Simulation summary

DD-RSH-CAM predicts that Br on N's site in Ta3N5 (space group Cmcm) (on the 8f site with 3 Ta neighbours at a mean 2.01 Å) (remark: a further charge may be stable) has a highest thermodynamically stable charge state of 2 e and a minimum stable charge q_min of 0.00 e.

r2SCAN on HSE06 geometries predicts that a N_O-H_i pair in Si2N2O (space group Cmc21, orthorhombic) (charge -1, spin 1/2, about Cs symmetry, nucleus: O with 2 Si at 1.62 to 1.63 Å, 3.81 Å from the atom with the most spin, mean of 2 alike) (remark: this charge is never the stable one; in a test radical the isotropic part was over 25% off the all-electron value) has a ¹⁷O isotropic hyperfine coupling constant of -12.5 MHz and an axial component of the ¹⁷O hyperfine tensor, (A∥ − A_iso)/2 of -0.30 MHz.

r²SCAN gives Si/NiAl(110), CsCl-type substrate, one adsorbed Si atom per cell (simulation cell covering 93 Å² of surface) a d_Al-Si (mean, added atom–substrate bonds) of 2.67 Å and a d_Ni-Si (mean, added atom–substrate bonds) of 2.24 Å.

CCSD(T)//ωB97X-D3(BJ) predicts that the gas-phase dissociative electron attachment e⁻ + GeMe2Cl2 → GeMeCl2 + CH3⁻ (remark: not checked against measurements) has a 0 K thermochemical limit for the reaction of 3.39 eV.

LDA gives tetragonal (P42/nmc) Hf0.5Zr0.5O2 with Mg on 6.25% of the cation sites and compensating vacancies on 3.12% of the O sites (clamped to the polar phase's (001) plane at -2% biaxial strain, in its own lowest orientation, one quasi-random Hf15Zr15Mg2O62 cell) (remark: the same calculation in r2SCAN+rVV10 missed its lab check) an average low-frequency dielectric constant at constant strain of 36.7, a mechanically clamped static dielectric constant in the film's thickness direction, with the fourfold axis in that direction of 21.4, a smallest principal component of the clamped static dielectric tensor of 21.2, an intermediate principal value of the clamped static dielectric tensor of 39.6 and a maximum principal static dielectric constant, strain-clamped of 49.3.

harmonic transition-state theory on rev-vdW-DF2 gives CH3N(CH3)CH2CN(CH)CH3(a) → CH3N(CH2)CH2CN(CH)CH3(a) + H(a) on CoAl(110)-Al/Co (remark: this method missed its lab check on barriers) a log₁₀ of the forward rate constant kf (s⁻¹) at 200 °C of 7.4, a log₁₀ of the forward rate constant kf (s⁻¹) at 300 °C of 8.4, a log₁₀ of the forward rate constant kf (s⁻¹) at 400 °C of 9.1 and a lg(k_rev/s⁻¹) at 300 °C, site-normalised, unit coverages of 3.5.

r2SCAN + SOC + Boltzmann transport with a constant relaxation time gives BaPtGe3 (space group I4mm) (r2SCAN structure) (remark: the same calculation in r2SCAN missed its lab check on Hall coefficients for a constant mean free path; a component's sign depends on the scattering that is assumed) a normal Hall coefficient at 295 K (low field along a, negative for n-type conduction) of 2.78 ×10⁻¹⁰ m³/C, a normal Hall coefficient at 295 K in a weak magnetic field parallel to c (negative for n-type conduction) of 4.85 ×10⁻¹⁰ m³/C and a 295 K ordinary Hall coeff. (low field, avg. over directions, − for electrons, + for holes) of 3.47 ×10⁻¹⁰ m³/C.

RPBE//rev-vdW-DF2 predicts that chlorine-assisted abstraction Si2H6* + Cl* → SiH3SiH2* + HCl* on Rh(111) precovered with 4.0 Cl per nm² (A = 1.01 nm²) (remark: not checked against measurements; it may split as it lands; an adsorbed state may be short-lived; a bond is so stretched that an adsorbate may be little more than its pieces) has a reaction energy for separately adsorbed reactants and products of -1.75 eV.

PBEsol ΔSCF on r2SCAN geometries predicts that interstitial O in diamond-cubic Ge (space group Fd-3m) (at the measured lattice, charge 0, atom: Ge with 1 O at 1.79 Å and 3 Ge at 2.42 to 2.43 Å, 1.8 Å from the defect) (remark: such values missed their lab check; one k-point can split like atoms by about 0.3 eV; it made Ge-O's shifts about four times too small; r2SCAN's shift here is over 25% off that measured for like bonds) has a Ge 2p core-level shift relative to the perfect crystal of 0.17 eV.

r²SCAN predicts that a Ga atom (with a share of the trapped electrons; neighbours O at 1.85, 1.87 and 1.93 Å; nearest metal Ga at 2.38 Å; 4.27 Å from the defect) at interstitial H (charge -1; as a hydroxyl; nearest metals Ga at 2.2 Å, Ga at 2.4 Å, Zn at 2.4 Å, Zn at 2.6 Å and Zn at 2.7 Å) in amorphous Ga-Zn-O with Ga:Zn = 1:1 (remark: a learned potential made the glass; metals trap two of the electrons, and in HSE06 such forms are almost never as stable as charge +1; includes a lasting rearrangement of the glass) has a number of s electrons gained within the atom's sphere on introducing the defect of 0.10.

harmonic transition-state theory on RPBE//rev-vdW-DF2 gives CHC(O)CC(C)O(ads) → CC(O)CC(C)O(ads) + H(ads) on the Mo(321) surface a log₁₀ of the forward rate constant kf (s⁻¹) at 200 °C of 4.4, a log₁₀ of the forward rate constant kf (s⁻¹) at 300 °C of 6.0, a log₁₀ of the forward rate constant kf (s⁻¹) at 400 °C of 7.1 and a lg(k_rev/s⁻¹) at 300 °C, site-normalised, unit coverages of 5.1.

ωB97M-V//PBE0-D3(BJ) gives the gas-phase reaction MoO2F2 + SiH4 → MoO2HF + SiH3F (remark: not checked against measurements) an enthalpy change of the reaction at 298 K of 3.7 kJ mol⁻¹, a Gibbs free energy change of the reaction at 298 K and 1 bar of -2 kJ mol⁻¹, a Gibbs free energy change of the reaction at 500 K and 1 bar of -7 kJ mol⁻¹ and a Gibbs free energy change of the reaction at 700 K and 1 bar of -10 kJ mol⁻¹.

r2SCAN molecular dynamics gives one impact of a neutral 15 eV Ar atom on uncovered Ru(0001) substrate (launched straight down at a 0 K slab, toward a spot 0.1 Å from the highest Ru atom, on a line 0.10 Å from a top Ru and 1.48 Å from another Ru 2.0 Å below the top, depths counted down from the highest host atom, negative values lying above it) (remark: one trajectory, not a mean) an increase in potential energy at t = 1.3 fs of -0.03 eV, an increase in potential energy at t = 8.9 fs of -0.04 eV, an increase in potential energy at t = 16.6 fs of 0.07 eV, an increase in potential energy at t = 24.3 fs of 1.03 eV, an increase in potential energy at t = 34.9 fs of 11.46 eV and an increase in potential energy at t = 54.8 fs of 6.07 eV.

harmonic transition-state theory on RPBE//rev-vdW-DF2 predicts that the reaction SiH2F* → SiHF* + H* on Co/Si-terminated CoSi(100) has a log₁₀ of the forward rate constant kf (s⁻¹) at 200 °C of 10.5, a log₁₀ of the forward rate constant kf (s⁻¹) at 300 °C of 11.0, a log₁₀ of the forward rate constant kf (s⁻¹) at 400 °C of 11.3 and a lg(k_rev/s⁻¹) at 300 °C, site-normalised, unit coverages of 13.1.

PBE0-D3(BJ)//ωB97X-D3(BJ) predicts that the gas-phase dissociative electron attachment e⁻ + InMeCl2 → InCl2 + CH3⁻ (remark: not checked against measurements) has a 0 K thermochemical limit for the reaction of 2.64 eV.

PBE0-D3(BJ)/SMD//B3LYP-D4 with no outer waters predicts that NH2OH binding to [Ru(NH2OH)(H2O)5]²⁺ in water (giving [Ru(NH2OH)2(H2O)4]²⁺ + H2O) (ligand, in any protonation state: hydroxylamine) (remark: the same calculation in ωB97M-V/SMD missed its lab check; the method's mean absolute error on like measurements is 8.8 log units) has a decadic logarithm of the complexation constant at 25 °C of 9.9.